Crystal, Space group, System, Theory, Interatomic distance from Zr to each of its 3 nearest C among the neighbours of Zr and of its original site [Å], k_stretch(Zr–C) for the 3 nearest C neighbouring Zr or its starting site [eV/Å²], Interatomic distance from Zr to each of its 3 nearest Si among the neighbours of Zr and of its original site [Å], k_stretch(Zr–Si) for the 3 nearest Si neighbouring Zr or its starting site [eV/Å²], Zr–Si distance (4th nearest Si among the neighbors of Zr and of its original site) [Å], k_stretch(Zr–Si) for the 4th closest Si to Zr among those adjacent to it or to its initial site [eV/Å²]
3C-SiC, F-43m, "Zr on C's site, charge +2, Zr relaxed off the site, like an interstitial beside a vacancy", r²SCAN, 2.20, 10.1, 2.36, 17.6, 3.00, 1.9